Computed values

* WTeO6 (space group P4mm): LDA effective mass of electrons 0.30 m0